Si(100)-(2×1), with one Br on each dimer atom, one impact of a neutral 35 eV Ar atom, incident along the normal, aimed at a point 0.1 Å from the highest Si atom, on a line that passes 0.77 Å from Br 2.1 Å above the top and 0.10 Å from Si at the top, slab at 0 K, at the moment of the greatest force on the projectile by r²SCAN (remark: not checked against measurements; one trajectory, not a mean) -> potential energy with respect to the substrate at rest and the projectile at infinite separation 19.35 eV